First-principles data

HSE06 run on zinc-blende SiGe (space group F-43m), N on Si's site, an ordered alloy, in its lowest form at each charge (remark: not checked against measurements) finished: transition level above the valence band top at a hydrostatic volume change of -1.5% (+1/0) = 0.496 eV, transition level above the valence band top at a hydrostatic volume change of +1.5% (+1/0) = 0.489 eV, transition level above the valence band top at -2% biaxial strain in the (001) plane in the most favourable orientation (+1/0) = 0.388 eV, transition level above the valence band top at +2% biaxial strain in the (001) plane in the most favourable orientation (+1/0) = 0.304 eV, transition level above the valence band top at -1% strain under uniaxial stress along [110] in the most favourable orientation (+1/0) = 0.420 eV, transition level above the valence band top at +1% strain under uniaxial stress along [110] in the most favourable orientation (+1/0) = 0.447 eV
CCSD(T)//ωB97X-D3(BJ) run on gas-phase oxidative addition Rh(C2H4)Cp + NH3 → RhH(C2H4)(NH2)Cp (remark: the same calculation in ωB97M-V missed its lab check on activation energies; its basis overbinds saddles with such heavy atoms, so the barrier is probably too low) finished: activation enthalpy at 298 K (from separated reactants, singlet path) = 15.7 kJ/mol
PBEsol ΔSCF on r2SCAN+rVV10 geometries run on HfO2(001) (monoclinic, hydroxylated, bridging OH at 7.6 nm⁻²), N atom (in C6H17HfN2O; bonded to 2 C and Hf; one of 2 alike) of the adsorbed product of the step O-Hf(NEtMe)3* + H2O → O-Hf(NEtMe)2(OH)* + HNEtMe (earlier: Hf(NEtMe)4 binds at O-H and loses NEtMe as HNEtMe), adsorption density 0.95 nm⁻² (remark: its lab check passed, but had no case like this; the product may have lower forms) finished: core-level N 1s binding energy (from the vacuum level of the adsorbate-free surface, calibrated to one measured line) = 402.42 eV
PBEsol run on clean Si0.25Ge0.75(001)-2×1, band of the Si-Si stretch of SiH3 bonded to Si (mixed with the motion of the slab's own bonds; one mode per cell) at the reacting site after the step SiH4(g) → SiH3* + H* (at the two atoms of one dimer (bare Si and bare Si)), cell area 2.5 nm² (remark: the product may have lower forms) finished: mean length of the stretching bonds = 2.337 Å
HSE06 on r2SCAN geometries run on a-InGaZnO (In:Ga:Zn = 5:1:6), O atom (neighbours Zn at 1.90 Å (which has 3 O), Zn at 2.00 Å (4 O), In at 2.05 Å (4 O); 2.77 Å from the defect) at an O vacancy holding one H (charge 0; as H on metal; the missing O was bonded to 1 In and 3 Zn; nearest metals Zn at 1.9 Å, Zn at 2.0 Å, In at 2.2 Å, Zn at 2.2 Å and Zn at 3.1 Å) (remark: a learned potential made the glass; it may ionize in a larger cell; this form is never the stable one in HSE06) finished: net s spin on the atom (in its PAW sphere) = 0.007 electrons, net p spin on the atom (in its PAW sphere) = 0.016 electrons
B2GP-PLYP-D3(BJ)//ωB97X-D3(BJ) run on the gas-phase dissociation ZrCl3(SMe) → ZrCl3 + SMe (remark: not checked against measurements) finished: bond dissociation energy at 0 K = 3.68 eV
r2SCAN-D4//ωB97X-D3(BJ) run on the gas-phase dissociative ionization e⁻ + SnH3(NCO) → SnH2(NCO)⁺ + H + 2 e⁻ (remark: not checked against measurements) finished: thermochemical threshold energy at 0 K = 10.88 eV
transition-state theory on rev-vdW-DF2//r2SCAN+rVV10 run on silanol-terminated SiO2(101) in the α-cristobalite structure, αOH = 4.9 OH/nm² (single silanols only), reaction O-HfCl3* + Me2NNH2 → O-HfCl2(NHNMe2)* + HCl (co-reactant's ligand exchange; following O-H* + HfCl4 → O-HfCl3* + HCl; the grafted Hf is bonded to one O and one OH of the surface), 1.63 nm² surface cell (remark: r2SCAN+rVV10 missed its lab check on barriers; a barrierless path may exist; a lower path may exist; the products lie above the transition state; the saddle may be that of another motion) finished: log10 of the rate of crossing the barrier in s⁻¹ (from the gas at 1 Torr, per free site, 100 °C) = 2.8, log10 of the rate of crossing the barrier in s⁻¹ (from the gas at 1 Torr, per free site, 200 °C) = 2.5, log10 of the rate of crossing the barrier in s⁻¹ (from the gas at 1 Torr, per free site, 300 °C) = 2.3, log10 of the rate of crossing the barrier in s⁻¹ (from the gas at 1 Torr, per free site, 400 °C) = 2.2, log10 of the rate constant of crossing the barrier in s⁻¹ (from the adsorbed state, 100 °C) = 3.0, log10 of the rate constant of crossing the barrier in s⁻¹ (from the adsorbed state, 200 °C) = 5.4
r2SCAN run on one F atom replacing one O atom in a-InGaZnO4, O site, original bond lengths Zn–O 1.97 Å, Ga–O 2.01 Å, In–O 2.11 and 2.54 Å (remark: a learned potential made the glass; not checked against measurements; one site in one model; in a larger cell the conduction band may take its electrons; includes a lasting rearrangement of the glass; a lower form of another sort isn't counted) finished: transition level below conduction band (+1/-1) = -0.98 eV
r2SCAN+rVV10 run on amorphous Si3N4 with 4.3 NH2 and 4.3 NH per nm², inhibitor layer of methanethiol (bound by MeSH + NH2* → CH3S* + NH3), 1.16 nm² cell (remark: this method missed its lab check on layers' densities and losses; one patch of a glass that a learned potential made; the slab has a lower form; this layer may not form) finished: saturation coverage (until sites run out or further molecules gain over 0.5 eV less than the first) = 3.4 molecules per nm²
RPBE//r2SCAN+rVV10 run on clean (110) surface of RuO2, reaction SiMe3(NMe2) → SiMe3* + NMe2* (dissociative adsorption), 1.18 nm² surface cell (remark: not checked against measurements; its electronic state is in doubt; r2SCAN+rVV10's magnetism here may be an artefact) finished: adsorption energy before reaction (negative if bound) = 0.43 eV, reaction energy (from the separated reactants to the product) = -0.91 eV
HISS run on baddeleyite (ZrO2), Cr-on-Zr substitution, N↑ − N↓ equivalent to 1 μB at q = +1 and 2 μB at q = 0 (remark: the carrier changes its orbital on the way; the host also self-traps holes; from an extrapolated curve; such barriers missed their lab check, and real ones can be far lower) finished: classical capture barrier from the configuration-coordinate curves (hole capture at charge 0) = 0.02 eV
r2SCAN ΔSCF on r2SCAN+rVV10 geometries run on clean α-Al2O3(0001) surface, F atom (bonded to Al of the surface; F-surface Al 1.64 Å) of reacted MoF6 (split into F4Mo (on Al and O) and 2 × F (on Al)), adsorption density 0.73 nm⁻² (remark: its lab check passed, but had no case like this; other products may be lower) finished: core-level F 1s binding energy (from the vacuum level of the adsorbate-free surface, calibrated to one measured line) = 689.44 eV
DD-RSH-CAM run on α-SnO, Cr at an interstitial site (remark: a lower state may be missing; this method missed its lab check) finished: highest stable charge = 1 e, lowest stable charge = 0.00 e
optB88-vdW//rev-vdW-DF2 run on the reaction Al(CH3)Cl* → AlCl* + CH3* on Rh(111) (remark: the same calculation in rev-vdW-DF2 missed its lab check) finished: activation barrier from the adsorbed reactant = 0.19 eV
RPBE run on single Ir adatom atop a coherently strained Rh monolayer on Ir(111) (remark: not checked against measurements; the added element's arrangement is assumed) finished: hopping diffusion barrier in the easiest direction = 0.222 eV
B2GP-PLYP-D3(BJ)//ωB97X-D3(BJ) run on gaseous CrF4, name: chromium tetrafluoride (remark: not checked against measurements) finished: vertical ionization energy = 11.77 eV, adiabatic ionization energy = 11.55 eV, vertical electron affinity = 2.09 eV, adiabatic electron affinity = 3.36 eV, anion vertical detachment energy = 4.46 eV
ωB97X-D3(BJ) run on gaseous SnMeI3⁺, doublet, cation of: triiodo(methyl)tin finished: Sn-C distance = 2.103 Å, shortest Sn-I distance (center to ligand) = 2.570 Å, longest Sn-I distance (center to ligand) = 2.693 Å, smallest C-Sn-I angle = 114 degrees, largest C-Sn-I angle = 123 degrees, smallest I-Sn-I angle = 73 degrees
HSE06 + transition-state theory with r2SCAN prefactors run on oxygen vacancy in amorphous mixed In–Ga oxide, metal ratio In:Ga = 1:1, 180-atom supercell, sample 3 (remark: a learned potential made the glass; not checked against measurements; the highest saddle's energy is only estimated; corrected for the glass's own relaxation) finished: activation energy of the defect's diffusivity (charge +2, 100 to 400 °C) = 1.68 eV, log10 of the diffusivity's Arrhenius prefactor in cm²/s (charge +2, 100 to 400 °C) = -1.8
LAK ΔSCF on r2SCAN geometries run on a-InGaZnO (In:Ga:Zn = 3:1:1), O atom (of a hydroxyl; neighbours In at 2.20 Å (which has 5 O), In at 2.26 Å (5 O), In at 2.36 Å (4 O); H at 0.972 Å; 0.97 Å from the defect) at an O vacancy holding two H (charge +2; as one H on metal and a hydroxyl; the missing O was bonded to 2 In and 2 Zn; nearest metals In at 2.0 Å, Zn at 2.2 Å, In at 2.4 Å, Zn at 2.7 Å and Zn at 3.1 Å) (remark: a learned potential made the glass; without the cell's charged background, about 0.2 eV higher per unit of positive charge) finished: core-level O 1s binding-energy shift (relative to its element's mean in the defect-free film) = 2.15 eV
r2SCAN+rVV10 run on Si(100)-(2×1):F with one F on each dimer atom, etch step (*Si)2(*SiF)Si• + Cl2(g) → (*Si)2(*SiF)SiCl + Cl(g) (the dangling bond taking Cl from Cl2), 1.18 nm² surface cell (remark: this method missed its lab check on barriers; no saddle was found; other bonds change too; semilocal DFT tends to lower or remove radicals' barriers; the barrier from the intact adsorbed state is unknown; the path was followed in a higher electronic state) finished: overall barrier (largest rise from any state to a later one, desorption included) = 1.90 eV
RPBE run on titanium silicide (TiSi) (space group Pnma), Ti-Si divacancy (remark: the same calculation in r2SCAN missed its lab check on diffusion in compounds) finished: effective formation energy (stoichiometric crystal at 300 °C) = 3.40 eV
ωB97M-V//ωB97X-D3(BJ) run on gaseous PbH2, name: lead dihydride finished: Pb 6p share of the orbital emptied by vertical ionization = 52 %, H 1s share of the orbital emptied by vertical ionization = 30 %, Pb 6s share of the orbital emptied by vertical ionization = 15 %, root-mean-square radius of the orbital emptied by vertical ionization = 1.8 Å
PBE0-D3(BJ) run on gas-phase reaction Ru(EtCp)Me(CO)2 + SiH4 → Ru(EtCp)H(CO)2 + SiH3Me finished: magnitude of the transition state's imaginary frequency = 177 cm-1, Si-H distance in the transition state (breaking bond) = 2.190 Å, Ru-C distance in the transition state (breaking bond) = 2.414 Å, Ru-H distance in the transition state (forming bond) = 1.643 Å, C-Si distance in the transition state (forming bond) = 1.982 Å